Simulation summary

At the PBEsol on HSE06 geometries level, Ir(In) in cubic indium(III) oxide (charge +3, spin 3/2, on the In site with 6 O at a mean 2.18 Å, about S6 symmetry, nucleus: In with 6 O at 2.12 to 2.26 Å, 6.12 Å from the atom with the most spin, mean of 6 alike) shows a CQ(¹¹⁵In) of 102 MHz and a spin density integrated over the atom's Voronoi cell of 0.000 electrons.